DFT results

compound  case  functional  remark  EA [eV]
MoSe2  2D sheet, +2.4% in-plane uniaxial strain perpendicular to the shortest lattice vector, other dimensions fixed  PBE  -  4.03
Sb4Se3Te3  2D sheet, biaxially strained in plane by +3%  PBEsol  doubtful  4.73
InGaS2  2D sheet, cell parameters taken from InGaSe2  PBEsol  doubtful  5.01
WMo3O12  sheet, -2% biaxial strain in its plane  r²SCAN  doubtful  7.39
WSe2  2D sheet, cell parameters taken from WS2  HSE06@PBE  -  3.21
SnSSe  2D sheet  HSE06  doubtful  5.32
SnSiSSe3  sheet  HSE06  doubtful  5.48
GaSe  2D sheet, biaxially strained in plane by -1%  PBEsol  -  3.55
WMoTe4  2D sheet  LDA  -  3.96
SnO2  2D sheet  PBEsol  doubtful  5.66
Bi2Sb4Se3Te6  sheet, +2% biaxial strain in its plane  HSE06  -  4.69
BiSbSe3  2D sheet  HSE06@PBE  doubtful  4.87
In3GaSe3S  2D sheet, biaxially strained in plane by -2.4%  PBEsol  doubtful  4.17
GeBiSbTe4  2D sheet  PBE  doubtful  4.67
Hf3TiSSe7  2D sheet, biaxially strained in plane by +2%  PBE  -  5.44
BiSb3S6  2D sheet  LDA  doubtful  5.49
BO2N  2D sheet, uniaxial ΔL/L0 = +0.5% along the in-plane direction orthogonal to a shortest lattice vector  PBE0@PBE  doubtful  5.85
HfSSe  2D sheet, +0.8% uniaxial strain along the shortest lattice vector  HSE06@PBE  -  4.58
Mo2Te3S  sheet  LDA  doubtful  3.79
Sb2SSeI2  2D sheet, biaxially strained in plane by +1.5%  PBE+D3  -  4.39
Bi2InSbTe6  sheet  PBE  doubtful  4.75
BiSb3Te6  2D sheet, biaxially strained in plane by +3%  LAK  -  4.45
SnPbSSe  2D sheet, biaxially strained in plane by +1.5%  HSE06@PBE  doubtful  2.70
GeSb2Te4  2D sheet, biaxially strained in plane by -2%  PBEsol  doubtful  3.85